First-principles data

HSE06 hybrid DFT predicts that KCuO2H2 (P21/c, monoclinic) has a calculated band-gap energy of 4.02 eV.
r2SCAN meta-GGA predicts that OsZrGe (Pnma, orthorhombic) has a net spin moment of 0.00 μ_B/atom.
r2SCAN meta-GGA predicts that Hf3GeO8 (I-42m) has a ρ_calc of 9.42 g/cm3, an E_hull (compound itself excluded from the hull) of 12 meV per atom and a cohesive energy of 7.11 eV atom⁻¹.
r2SCAN meta-GGA predicts that the (01-12) facet of Sn4Rh (P3121, trigonal) has a WF of 4.33 eV.